formula; case; method; ionization potential [eV]
Rb3HCl2; (11-20) film, about 9 Å thick ({110} on the underlying cubic axes), with Cs for the outermost Rb; HSEsol; 4.35